Simulation summary

PBEsol at r2SCAN's lattice gives Al on Y's site next to Ge on Y's site in cubic Y2O3 (Ia-3) (charge +1, C1 symmetry) an average Al–O bond length over 2 bonds to the defect Al of 1.867 Å.